[PBE] rutile iridium oxide, +1% isotropic strain within the (110) plane: density of states within about 0.2 eV of the Fermi level = 0.512 states/eV per atom, energy relative to the unstrained cell = 4.383 meV/atom, mean in-plane stress, positive in tension = 6.339 GPa